Calculated properties

compound  space group  method  result
C18H14N4  P-1  r2SCAN+rVV10  calculated lowest direct bandgap 3.05 eV
TlLiNa2F6  P2_1/c  HSE  calculated lowest direct bandgap 5.49 eV; calculated band gap with SOC 5.47 eV; calculated min. direct gap (incl. SOC) 5.47 eV
RuHgKBr6  P312  HSE  calculated lowest direct bandgap 1.67 eV
Sn2Bi2Te5  P-3m1  HSE  calculated lowest direct bandgap 0.70 eV; calculated band gap with SOC 0.00 eV